{"formula": "monoclinic ordered YTa0.5Nb0.5O4", "sg": "C2", "case": "N incorporated on the O sublattice (N_{O}) (site 4 of 4), 1 out of 16", "xc": "GGA-PBEsol", "length of lattice vector a [Å]": 7.020, "unit cell dimension b [Å]": 10.93, "c [Å]": 5.063, "avg. dopant–NN distance [Å]": 1.928, "relative variation of the volume per atom [%]": 0.787}
{"formula": "monoclinic PdP2", "sg": "C2/c", "case": "(001) surface, 12.4 Å thick layer", "xc": "r²SCAN", "remark": "doubtful: it includes the strain energy of another functional's geometry", "surface energy σ [J m-2]": 1.72}
{"formula": "trigonal ordered CuIn0.5Ga0.5O2", "sg": "P-3m1", "case": "(11-20) surface, 4.8 Å thick layer", "xc": "GGA-PBE", "EA [eV]": 4.41}
{"formula": "β-BiI", "xc": "r²SCAN+D3(BJ)", "avg. distance from I to its 2 NNs [Å]": 3.117}